Calculated properties

When the first transition state in the aqueous cleavage of the Sc-O bond of ScF2(H2O)-OSc(OH)2(H2O) (a cluster model of Sc2O3) by HF (3 further explicit waters, etchant at 1 mol/L, a path on which the metal first binds the new group; at this point: Sc-F forms) is calculated with B3LYP-D4/C-PCM, the Sc-O bond distance (bond to the leaving group) is 2.078 Å, the magnitude of the imaginary frequency ν‡ is 114 cm-1, the incipient Sc–F bond length is 2.929 Å and the forming bond–leaving group bond angle is 88 °. When the second TS of aqueous Sc–O bond scission by the HF/H3O⁺ pair in ScF2(H2O)-OSc(OH)2(H2O) (a molecular model of Sc2O3) (3 further explicit waters, etchant at 1 mol/L, its parts already together, a path on which the metal first binds the new group; at this point: Sc-O breaks) is calculated with B3LYP-D4/C-PCM, the Sc-O bond distance (bond to the leaving group) is 3.149 Å and the magnitude of the imaginary frequency ν‡ is 51 cm-1. We ran B3LYP-D4/C-PCM on the transition state in the aqueous cleavage of the Sc-O bond of Sc(OH)F(H2O)-OSc(OH)2(H2O) (a cluster model of Sc2O3) by water (3 further explicit waters, in pure water, hydrolysis; at this point: Sc-O breaks) and found that its Sc-O bond distance (bond to the leaving group) is 3.140 Å and its magnitude of the imaginary frequency ν‡ is 98 cm-1. When the first transition state (TS1) in the aqueous reaction of F⁻ with Sc(OH)2(H2O)-OSc(OH)2(H2O) (Sc2O3 model cluster, Sc-O scission) (3 further explicit waters, etchant at 1 mol/L, a path on which the metal first binds the new group; at this point: Sc-F forms) is calculated with B3LYP-D4/C-PCM, the Sc-O bond distance (bond to the leaving group) is 2.090 Å, the magnitude of the imaginary frequency ν‡ is 85 cm-1, the incipient Sc–F bond length is 2.983 Å and the forming bond–leaving group bond angle is 90 °. We ran PBE0-D3(BJ) on gaseous Sc(OiPr)3 and found that its interatomic distance between the central scandium atom and the oxygen atom of the ligand is 1.870 Å, its intrinsic atomic orbital partial charge on the central scandium is 1.41 e and its QTAIM charge on the central Sc is 2.10 e. When ScF2(H2O)-OSc(OH)2(H2O) (Sc2O3 cluster model) + HF + H3O⁺ at TS1 of aqueous Sc-O bond cleavage (3 further explicit waters, etchant at 1 mol/L, its parts already together, a path on which the metal first binds the new group; at this point: Sc-F forms) is calculated with B3LYP-D4/C-PCM, the Sc-O bond distance (bond to the leaving group) is 2.053 Å, the magnitude of the imaginary frequency ν‡ is 96 cm-1, the incipient Sc–F bond length is 2.960 Å and the forming bond–leaving group bond angle is 86 °. When the TS1 structure on the aqueous-phase pathway for Sc–O scission of Sc(OH)F(H2O)-OSc(OH)2(H2O) (a molecular model of Sc2O3) by the HF2⁻ anion (3 further explicit waters, etchant at 1 mol/L, a path on which the metal first binds the new group; at this point: Sc-F forms) is calculated with B3LYP-D4/C-PCM, the Sc-O bond distance (bond to the leaving group) is 2.080 Å, the magnitude of the imaginary frequency ν‡ is 86 cm-1, the incipient Sc–F bond length is 3.011 Å and the forming bond–leaving group bond angle is 85 °. We ran B3LYP-D4/C-PCM on the transition state in the aqueous cleavage of the Sc-O bond of ScF2(H2O)-OSc(OH)2(H2O) (a cluster model of Sc2O3) by water (3 further explicit waters, in pure water, hydrolysis; at this point: Sc-O breaks) and found that its Sc-O bond distance (bond to the leaving group) is 3.072 Å and its magnitude of the imaginary frequency ν‡ is 81 cm-1. When the first transition state (TS1) in the aqueous reaction of F⁻ with ScF2(H2O)-OSc(OH)2(H2O) (Sc2O3 model cluster, Sc-O scission) (3 further explicit waters, etchant at 1 mol/L, a path on which the metal first binds the new group; at this point: Sc-F forms) is calculated with B3LYP-D4/C-PCM, the Sc-O bond distance (bond to the leaving group) is 2.091 Å, the magnitude of the imaginary frequency ν‡ is 113 cm-1, the incipient Sc–F bond length is 2.796 Å and the forming bond–leaving group bond angle is 75 °.